the reaction Ru(CH3NC(CH3)NCH2)(Me-amd)* → Ru(Me-amd)* + CH3NC(CH3)NCH2* on Ru(0001), Me-amd: N,N'-dimethylacetamidinate by optB88-vdW//rev-vdW-DF2 (remark: this method puts whole depositions too far uphill) -> reaction energy (each species adsorbed separately) 0.04 eV